Simulation summary

| Compound | Space group | Case | Theory | Result | expt. |
|---|---|---|---|---|---|
| BaAl5 | P6/mmm | - | r²SCAN | root-mean-square Fermi velocity 8.02 10⁵ m/s; plasma frequency along a 5.23 eV; plasma frequency along b 5.23 eV; plasma frequency along c 6.77 eV | - |
| orthorhombic ZnCdMg$_{2}$Se$_{4}$ | Pmn2$_{1}$, no. 31 | - | r²SCAN | volume 25.9 Å³ per atom | - |
| Ca2Zn6Ge3 | P-62m | - | r²SCAN | net magnetic moment 0.00 μB per atom | - |
| hexagonal Bi$_{2}$CoHf$_{6}$ | P$\bar{6}$2m, no. 189 | - | r²SCAN | net magnetic moment 0.00 μB per atom | - |
| hexagonal TlPt | P6$_{3}$/mmc, no. 194 | (21$\bar{3}$0) slab | r²SCAN | work function 4.39 eV | - |
| monoclinic Sr$_{3}$P$_{2}$ | C2/m, no. 12 | - | r²SCAN+rVV10 | density 3.35 g/cm³; energy above competing phases -26 meV/atom; cohesive energy 3.86 eV/atom | Sr3P2 (phase not stated): density = 2.68 g/cm³ |
| Na2ZnO2 | P21/c | - | HSE | computed least direct gap 2.75 eV | - |
| orthorhombic TiHf$_{2}$N | Immm, no. 71 | - | r²SCAN | net magnetic moment 0.00 μB per atom | - |
| TiFe2Al5 | I4/mmm | - | r²SCAN | energy of the cheapest swap of two unlike atoms 0.56 eV | - |
| rhombohedral Ba$_{2}$PBr | R$\bar{3}$m, no. 166 | - | r²SCAN | bulk modulus 29 GPa | - |
| monoclinic MoK$_{2}$F$_{5}$ | C2/c, no. 15 | - | r²SCAN+rVV10 | density 3.28 g/cm³; energy above competing phases 22 meV/atom; cohesive energy 4.42 eV/atom | - |
| monoclinic Ga$_{2}$Ag$_{2}$SeS$_{3}$ | C2, no. 5 | - | r²SCAN | computed band gap 1.39 eV | - |